Calculated properties

Task: estimate the RPBE at r2SCAN's lattice result for the (C_O + Ge_Al) complex in alpha-aluminum oxide in R-3c, No. 167 (charge +1, C1 symmetry).
Answer: bond length r(C–Ge) in the defect centre 1.858 angstrom